DFT results

| compound | space group | case | method | remark | result |
|---|---|---|---|---|---|
| aluminum interstitial in amorphous Y$_2$O$_3$ | - | E$_F$ − E$_{VBM}$ = E$_g$/2 | DFT (r2SCAN) | not checked against measurements; a learned potential made the glass | equilibrium charge state 3 e |
| copper interstitial in amorphous Sc$_2$O$_3$ | - | E$_F$ − E$_{VBM}$ = E$_g$/2 | PBEsol on r2SCAN geometries | not checked against measurements; a learned potential made the glass | equilibrium charge state 1 e |
| an extra Al atom in amorphous Ta3N5 | - | Fermi level at mid-gap | HSE06 on r2SCAN geometries | not checked against measurements; a learned potential made the glass | equilibrium charge state 3 e |
| an extra Cu atom in silicon-rich hydrogenated amorphous silicon nitride (SiN:H) with 13% H | - | Fermi level at mid-gap | HSE06 on r2SCAN geometries | not checked against measurements; the glass is a bond-switching model | equilibrium charge state 1 e |
| lanthanum interstitial in amorphous Al$_2$SiO$_5$ | - | E$_F$ − E$_{VBM}$ = E$_g$/2 | r2SCAN+rVV10 on r2SCAN geometries | not checked against measurements; a learned potential made the glass | equilibrium charge state 3 e |
| silver interstitial in amorphous SiO$_2$ | - | E$_F$ − E$_{VBM}$ = E$_g$/2 | HSE06 on r2SCAN geometries | not checked against measurements; a learned potential made the glass | equilibrium charge state 1 e |
| silicon carbide | P6$_3$mc | substitutional As on the Si site at the C core of the basal 90° Shockley partial dislocation, 4H polytype, Burgers vector 1/3⟨1-100⟩, line along ⟨11-20⟩, glide plane (0001), core structure: glide set, with the double-period reconstruction, one defect per 12.3 Å of line | HSE06 on r2SCAN geometries | not checked against measurements | most stable charge state at the dislocation core with the Fermi level at mid-gap 1 e; most stable charge state in the bulk with the Fermi level at mid-gap 1 e; core-site defect level (+1/-1) above bulk E$_v$ 2.38 eV |
| an extra Sb atom in hydrogenated amorphous silicon nitride (SiN:H) with 20% H | - | Fermi level at mid-gap | DD-PBE0 on r2SCAN geometries | not checked against measurements; the glass is a bond-switching model; no lower charge was tried | equilibrium charge state 0.00 e |
| Si | Fd-3m | interstitial N at the perfect screw dislocation, Burgers vector 1/2⟨110⟩, line along ⟨110⟩, core structure: glide set, reconstructed with a double period, one defect per 15.4 Å of line | HSE06 on r2SCAN geometries | not checked against measurements | most stable charge state at the dislocation core with the Fermi level at mid-gap 0.00 e; most stable charge state in the bulk with the Fermi level at mid-gap 0.00 e; core-site defect level (+1/0) above bulk E$_v$ 0.35 eV; core-site defect level (0/-1) above bulk E$_v$ 0.77 eV; +1/0 charge-state transition energy in the bulk crystal, away from the dislocation, referenced to the bulk valence band edge 0.52 eV; 0/-1 charge-state transition energy in the bulk crystal, away from the dislocation, referenced to the bulk valence band edge 0.87 eV |
| interstitial Al impurity in carbon-doped silicon oxide (SiCOH) with 2 CH3 per 3 Si | - | E$_F$ − E$_{VBM}$ = E$_g$/2 | DFT (r2SCAN) | not checked against measurements; the glass is a bond-switching model | equilibrium charge state 1 e |
| interstitially incorporated Mo in H-containing amorphous SiBCN (8% H) | - | E$_F$ − E$_{VBM}$ = E$_g$/2 | PBEsol on r2SCAN geometries | not checked against measurements; the glass is a bond-switching model; no lower charge was tried; the guest binds to a flaw of the glass in some cells; this method may prefer other sites | equilibrium charge state 0.00 e |
| an extra Mo atom in amorphous In2O3 | - | Fermi level at mid-gap | HSE06 on r2SCAN geometries | not checked against measurements; a learned potential made the glass; the cell was lower at charge +5, which isn't counted | equilibrium charge state 6 e |